Computed values

We ran PBEsol on GB diffusion of Ge in fcc Cu, Σ9 (221)[1-10] symmetric tilt boundary (remark: the same calculation in r2SCAN missed its lab check) and found that its Ge_Cu–V_Cu pair migration barrier along [1-10] is 0.45 eV, its Ge_Cu–V_Cu pair migration barrier along [11-4] is 0.49 eV, its migration energy of the Ge interstitial or interstitialcy along [1-10] is 0.40 eV and its migration energy of the Ge interstitial or interstitialcy along [11-4] is 0.53 eV.